Simulation summary

Crystal, Space group, Case, Method, Result
K₂AlInTe₄, No. 121, -, PBEsol, stiffness matrix element C13 8.64 GPa; stiffness matrix element C33 57.54 GPa; stiffness matrix element C44 10.82 GPa; νH 0.245; polycrystalline longitudinal elastic wave velocity vl 2.782 km/s; S-wave velocity of the polycrystalline material 1.616 km/s
Y₃Pd₂Cu, No. 123, -, r2SCAN, volumetric mass density 7.083 g/cm3; average nearest-neighbor distance 3.013 Å; a 3.499 Å; lattice constant c 10.40 Å; mean distance d_avg of the 14 nearest atoms from the Cu site 3.217 Å
ZnYAl₄, No. 164, -, r2SCAN, volumetric mass density 3.888 g/cm3; average nearest-neighbor distance 2.771 Å; a 5.551 Å; lattice constant c 8.394 Å; mean distance d_avg of the 16 nearest atoms from the Zn site 3.173 Å
TiGaB, No. 187, "(0001) biaxial strain, ε = +0.5%", PBEsol, minimum optical phonon frequency ω_min at the Γ point (imaginary modes negative) 127.8 cm^-1
Mg3HgS4, Cmmm, +3.6% shear strain between [100] and [010], optB86b-vdW, calculated Eg (direct) 0.206 eV
Sc₂InGa₂N₅, No. 107, -, MS1, volume 11.2 A^3/atom
Cu₄In₃AuSn₄, No. 121, -, SevenNet-0 (machine-learned potential), ω_max(Γ) of the simulation cell 169.5 cm^-1; excess enthalpy over a mechanical mixture of P42/mmc CuInSn and P42/mmc CuAuSn -1.106 meV atom⁻¹
HRhO₂, No. 31, -, LDA, formation enthalpy -1.09 eV/atom